Computed values

Crystal; Symmetry; Theory; Computed min. direct gap [eV]
ZrMo2O8; C2/m; HSE06; 4.39